DFT results

| Formula | Symmetry | Case | Method | Remark | Substitutional energy [eV] |
|---|---|---|---|---|---|
| hexagonal Ga2S3 | - | substitutional B on the Ga site (site 2 of 2), substitution level 1/12 | HSE06 | - | 1.36 |
| Zr3Pd2Zn7 | C2/m | substitutional W on the Zr site (15-fold site), substitution level 1/9 | HSE06 | - | 1.17 |
| EuNiSi2 | Cmcm | substitutional Hf on the Eu site, substitution level 1/8 | PBEsol | not the ground state | 0.34 |
| monoclinic AgCNS | - | substitutional B on the C site, substitution level 1/8 | rMS-RPBEl | doubtful: it includes the strain energy of another functional's geometry | 0.73 |
| MgScPt4Si2 | Amm2 | substitutional Pd on the Pt site (site 2 of 2), substitution level 1/12 | r²SCAN | - | 0.33 |
| Hf3FeN | Cmcm | Ga substituting for Fe, 1 in 6 | r2SCAN+rVV10 | doubtful: it includes the strain energy of another functional's geometry | -1.07 |
| ordered In0.5Ga0.375Al0.125Se | P-42m | substitutional Zn on the In site, substitution level 1/8 | r²SCAN | - | 0.80 |
| RhAlCl6 | - | substitutional Co on the Rh site in a sheet, substitution level 1/4 | r²SCAN | - | 0.08 |
| ordered Cd0.5Zn0.5Se0.875Te0.125 | P3m1 | substitutional In on the Cd site (site 3 of 4), substitution level 1/12 | LDA | doubtful: it includes the strain energy of another functional's geometry | 0.86 |
| ordered GeSe0.25Te0.75 | Pm | substitutional Br on the Se site, substitution level 1/4 | r²SCAN | - | 0.72 |
| YSi2 | P6/mmm | substitutional Sn on the Y site, substitution level 1/8 | r2SCAN+D3(BJ)-ATM | - | 4.08 |
| RbTlI2 | R3m | substitutional Cd on the Tl site, substitution level 1/7 | optB86b-vdW | doubtful: it includes the strain energy of another functional's geometry | 1.37 |
| Y3In4 | R-3 | Zn substituting for In (8-fold site), 1 in 16 | r2SCAN+SOC | - | 0.31 |
| beta-Li3TaO4 | - | substitutional Ge on the Ta site, substitution level 1/4 | PBEsol | - | 6.56 |
| rhombohedral LaAlO3 | R-3c | K substituting for La, 1 in 8 | PBEsol | - | 8.11 |
| VPt3S8 | P-3m1 | substitutional Ta on the Pt site (site 1 of 2), substitution level 1/9 | vdW-DF-cx | doubtful: it includes the strain energy of another functional's geometry | -1.05 |
| monoclinic Ag2CO3 | - | substitutional Zr on the Ag site, substitution level 1/12 | SevenNet-l3i5 (machine-learned potential) | - | -4.35 |
| Pt2CuAl | I4/mmm | substitutional Sn on the Al site, substitution level 1/8 | MACE-MPA-0 (machine-learned potential) | - | 1.49 |
| tetragonal CaWO4 | - | substitutional Ru on the Ca site, substitution level 1/8 | optPBE-vdW | doubtful: it includes the strain energy of another functional's geometry | 9.00 |
| Cu2CdSiS3Se | Cm | substitutional Cl on the S site (site 1 of 2), substitution level 1/12 | MACE-MPA-0 (machine-learned potential) | - | 0.15 |
| BaPtGa3 | C2/c | substitutional Cd on the Ga site (5-fold site), substitution level 1/18 | PBEsol | - | 0.70 |
| δ′-Ti2N | I41/amd | substitutional Si on the Ti site, substitution level 1/20 | HSE06 | - | 3.34 |
| Y2IrIn | P4/mmm | substitutional Zn on the In site, substitution level 1/8 | PET-MAD-S 1.6 (machine-learned potential) | - | 0.59 |
| RbTl2InBr4 | P2/m | substitutional Pb on the Tl site (site 1 of 2), substitution level 1/8 | r²SCAN | - | 1.57 |